Calculated properties

Compound & Space group & Method & Remark & Result \\
\hline
BaCaZn2Ge2 & Imm2 & PET-OMat-S (machine-learned potential) & - & shear modulus (Hill average) 26.62 GPa; Young's modulus (Hill average) 66.00 GPa; highest zone-centre vibration of the computed cell 223.5 cm⁻¹; energy of mixing from BaZnGe and CaZnGe in the P63/mmc structure 31.43 meV/atom; Poisson's ratio (Hill average) 0.240; longitudinal speed of sound in a polycrystal 3.986 km/s \\
Ti2RhNi & P4/mmm & PET-OMat-S (machine-learned potential) & - & shear modulus (Hill average) 40.72 GPa; Young's modulus (Hill average) 113.1 GPa; elastic constant C11 211.7 GPa; elastic constant C12 140.8 GPa; elastic constant C13 153.0 GPa; elastic constant C33 207.4 GPa \\
Ag2AsGaO4 & P-3m1 & DFT (PBEsol) & - & shear modulus (Hill average) 36.56 GPa; Young's modulus (Hill average) 100.5 GPa; elastic constant C11 179.7 GPa; elastic constant C12 76.97 GPa; elastic constant C13 99.17 GPa \\
Sr3Al2O6 & I4/mmm & PET-OMAD-S+D3(BJ) (machine-learned potential) & - & shear modulus (Hill average) 79.56 GPa; Young's modulus (Hill average) 199.6 GPa; elastic constant C11 225.2 GPa; elastic constant C12 136.8 GPa; elastic constant C13 62.68 GPa; elastic constant C33 248.9 GPa \\
CdHg2ZnTeS3 & Cm & DFT (PBEsol) & - & shear modulus (Hill average) 17.64 GPa; Young's modulus (Hill average) 47.86 GPa; highest zone-centre vibration of the computed cell 285.9 cm⁻¹; energy of mixing from CdHg2ZnTe4 and CdHg2ZnS4 in the Cm structure 54.84 meV/atom; Poisson's ratio (Hill average) 0.356; longitudinal speed of sound in a polycrystal 3.489 km/s \\
SrCaNBr & R3m & PET-MAD-S 1.6 (machine-learned potential) & - & shear modulus (Hill average) 35.79 GPa; Young's modulus (Hill average) 87.30 GPa; elastic constant C11 107.6 GPa; elastic constant C12 30.92 GPa; elastic constant C13 24.63 GPa; elastic constant C33 93.31 GPa \\
Hf2VW & Fm-3m & PET-OMat-S (machine-learned potential) & - & shear modulus (Hill average) 41.81 GPa; Young's modulus (Hill average) 113.6 GPa; elastic constant C11 185.4 GPa; elastic constant C12 107.5 GPa; elastic constant C44 43.81 GPa; Poisson's ratio (Hill average) 0.358 \\
ZrAgSn & P63mc & MACE-MPA-0 (machine-learned potential) & - & shear modulus (Hill average) 45.76 GPa; Young's modulus (Hill average) 116.7 GPa; elastic constant C11 165.6 GPa; elastic constant C12 75.62 GPa; elastic constant C13 63.27 GPa; elastic constant C33 89.70 GPa \\
SrCa2Cu & P4mm & PET-OMat-S (machine-learned potential) & - & shear modulus (Hill average) 10.79 GPa; Young's modulus (Hill average) 27.44 GPa; elastic constant C11 43.48 GPa; elastic constant C12 7.02 GPa; elastic constant C13 12.42 GPa; elastic constant C33 30.16 GPa \\
In5N2P2As & R3m & PET-OMat-S (machine-learned potential) & - & shear modulus (Hill average) 29.63 GPa; Young's modulus (Hill average) 77.61 GPa; elastic constant C11 108.8 GPa; elastic constant C12 45.19 GPa; elastic constant C13 41.56 GPa; elastic constant C33 140.1 GPa \\
K2TeBr4 & I4/mmm & PET-MAD-S 1.6 (machine-learned potential) & - & shear modulus (Hill average) 6.21 GPa; Young's modulus (Hill average) 15.88 GPa; elastic constant C11 28.58 GPa; elastic constant C12 7.37 GPa; elastic constant C13 4.47 GPa; elastic constant C33 20.09 GPa \\
Zr3SnO8 & Immm & r2SCAN meta-GGA & - & shear modulus (Hill average) 98.64 GPa; Young's modulus (Hill average) 256.3 GPa; highest zone-centre vibration of the computed cell 773.3 cm⁻¹; energy of mixing from SnO2 and ZrO2 in the P42/mnm structure 18.98 meV/atom; Poisson's ratio (Hill average) 0.299; longitudinal speed of sound in a polycrystal 7.799 km/s \\
SrGa2P2 & P63/mmc & DFT (PBEsol) & - & shear modulus (Hill average) 46.42 GPa; Young's modulus (Hill average) 112.8 GPa; elastic constant C11 129.5 GPa; elastic constant C12 37.45 GPa; elastic constant C13 33.90 GPa; elastic constant C33 124.7 GPa \\
CsCl-type RuSi & - & PET-OMAD-S (machine-learned potential) & - & shear modulus (Hill average) 113.6 GPa; Young's modulus (Hill average) 295.8 GPa; elastic constant C11 455.3 GPa; elastic constant C12 146.8 GPa; elastic constant C44 92.35 GPa; highest zone-centre vibration of the computed cell 313.3 cm⁻¹ \\
MgLaPd2Si & I-4m2 & MACE-MPA-0 (machine-learned potential) & - & shear modulus (Hill average) 17.37 GPa; Young's modulus (Hill average) 48.74 GPa; elastic constant C11 100.8 GPa; elastic constant C12 73.04 GPa; elastic constant C13 76.30 GPa; elastic constant C33 98.51 GPa \\
LaCrSi2 & Cmcm & SevenNet-0 (machine-learned potential) & not the ground state & shear modulus (Hill average) 33.43 GPa; Young's modulus (Hill average) 89.36 GPa; Poisson's ratio (Hill average) 0.337; longitudinal speed of sound in a polycrystal 5.022 km/s; transverse speed of sound in a polycrystal 2.493 km/s; elastic Debye temperature 311.8 K \\
Be4Te3O & P-43m & MACE-MPA-0 (machine-learned potential) & - & shear modulus (Hill average) 34.41 GPa; Young's modulus (Hill average) 91.44 GPa; elastic constant C11 118.0 GPa; elastic constant C12 74.33 GPa; elastic constant C44 46.68 GPa; Poisson's ratio (Hill average) 0.329 \\
Zn2SnSe4 & P-42m & PET-MAD-S 1.6 (machine-learned potential) & - & shear modulus (Hill average) 24.58 GPa; Young's modulus (Hill average) 61.68 GPa; elastic constant C11 61.30 GPa; elastic constant C12 27.47 GPa; elastic constant C13 34.27 GPa; elastic constant C33 63.95 GPa \\
Al4GeO8 & C2/m & SevenNet-l3i5 (machine-learned potential) & - & shear modulus (Hill average) 93.49 GPa; Young's modulus (Hill average) 236.7 GPa; highest zone-centre vibration of the computed cell 858.3 cm⁻¹; Poisson's ratio (Hill average) 0.266; longitudinal speed of sound in a polycrystal 8.712 km/s; transverse speed of sound in a polycrystal 4.920 km/s \\
SrYGa & P4/nmm & MACE-MPA-0 (machine-learned potential) & - & shear modulus (Hill average) 18.32 GPa; Young's modulus (Hill average) 46.46 GPa; elastic constant C11 59.89 GPa; elastic constant C12 17.79 GPa; elastic constant C13 23.38 GPa; elastic constant C33 52.05 GPa \\
Li2BaMg2Ga2 & R-3m & PET-OMAD-S (machine-learned potential) & - & shear modulus (Hill average) 16.16 GPa; Young's modulus (Hill average) 40.87 GPa; elastic constant C11 54.46 GPa; elastic constant C12 19.76 GPa; elastic constant C13 13.36 GPa; elastic constant C33 59.03 GPa \\
MgZnSi2Sb2P2 & C2 & PET-OMAD-S (machine-learned potential) & - & shear modulus (Hill average) 28.46 GPa; Young's modulus (Hill average) 73.83 GPa; highest zone-centre vibration of the computed cell 432.3 cm⁻¹; energy of mixing from MgZnSi2P4 and MgZnSi2Sb4 in the I-4 structure 48.33 meV/atom; Poisson's ratio (Hill average) 0.297; longitudinal speed of sound in a polycrystal 4.981 km/s \\
MgCd6O7 & Imm2 & MACE-MPA-0 (machine-learned potential) & - & shear modulus (Hill average) 20.83 GPa; Young's modulus (Hill average) 58.12 GPa; highest zone-centre vibration of the computed cell 493.4 cm⁻¹; Poisson's ratio (Hill average) 0.395; longitudinal speed of sound in a polycrystal 4.505 km/s; transverse speed of sound in a polycrystal 1.876 km/s \\
Co4Pd3Pt & I4/mmm & MACE-MPA-0 (machine-learned potential) & - & shear modulus (Hill average) 93.55 GPa; Young's modulus (Hill average) 241.4 GPa; highest zone-centre vibration of the computed cell 228.7 cm⁻¹; Poisson's ratio (Hill average) 0.290; longitudinal speed of sound in a polycrystal 5.224 km/s; transverse speed of sound in a polycrystal 2.841 km/s \\
YAlN2 & P3m1 & MACE-MPA-0 (machine-learned potential) & - & shear modulus (Hill average) 31.01 GPa; Young's modulus (Hill average) 85.90 GPa; elastic constant C11 175.5 GPa; elastic constant C12 85.25 GPa; elastic constant C13 97.16 GPa; elastic constant C33 221.8 GPa \\
Mo3CP2 & R32 & PET-OMAD-S (machine-learned potential) & - & shear modulus (Hill average) 134.4 GPa; Young's modulus (Hill average) 342.9 GPa; highest zone-centre vibration of the computed cell 476.2 cm⁻¹; energy of mixing from MoP and MoC in the P-6m2 structure 170.7 meV/atom; Poisson's ratio (Hill average) 0.276; longitudinal speed of sound in a polycrystal 7.455 km/s \\
Na2TiCrSe4 & P2/m & MACE-MPA-0 (machine-learned potential) & - & shear modulus (Hill average) 25.69 GPa; Young's modulus (Hill average) 64.63 GPa; Poisson's ratio (Hill average) 0.258; longitudinal speed of sound in a polycrystal 4.203 km/s; transverse speed of sound in a polycrystal 2.401 km/s; elastic Debye temperature 285.6 K \\
Ga5NP4 & I-4 & GFN1-xTB (tight binding) & - & shear modulus (Hill average) 40.44 GPa; Young's modulus (Hill average) 102.0 GPa; elastic constant C11 117.7 GPa; elastic constant C12 43.86 GPa; elastic constant C13 52.52 GPa; elastic constant C33 108.4 GPa \\
KGaGeSeS3 & P1 & PET-OMAD-S+D3(BJ) (machine-learned potential) & - & shear modulus (Hill average) 11.39 GPa; Young's modulus (Hill average) 29.56 GPa; highest zone-centre vibration of the computed cell 389.8 cm⁻¹; energy of mixing from KGaGeS4 and KGaGeSe4 in the I-4 structure 2.511 meV/atom; Poisson's ratio (Hill average) 0.298; longitudinal speed of sound in a polycrystal 3.391 km/s \\
Ba3ZrSnPbO9 & P3m1 & MACE-MPA-0 (machine-learned potential) & - & shear modulus (Hill average) 72.41 GPa; Young's modulus (Hill average) 182.6 GPa; highest zone-centre vibration of the computed cell 706.0 cm⁻¹; Poisson's ratio (Hill average) 0.261; longitudinal speed of sound in a polycrystal 5.675 km/s; transverse speed of sound in a polycrystal 3.227 km/s \\
Ga2B2As2PSb & P2 & DFT (PBEsol) & - & shear modulus (Hill average) 58.95 GPa; Young's modulus (Hill average) 145.7 GPa; Poisson's ratio (Hill average) 0.236; Vickers hardness (empirical estimate) 8.901 GPa; longitudinal speed of sound in a polycrystal 5.696 km/s; transverse speed of sound in a polycrystal 3.349 km/s \\
CsRb3Pt2H4 & Amm2 & HISS & - & shear modulus (Hill average) 7.91 GPa; Young's modulus (Hill average) 20.45 GPa; highest zone-centre vibration of the computed cell 2002 cm⁻¹; Poisson's ratio (Hill average) 0.292; longitudinal speed of sound in a polycrystal 2.242 km/s; transverse speed of sound in a polycrystal 1.216 km/s \\